Computed values

Q: What does HSE06 hybrid DFT give for Ni₇CuN₂ (space group P4/mmm) (keeping the Mn₇CuN₂ lattice)?
A: The calculated electronic band gap is 0.00 eV.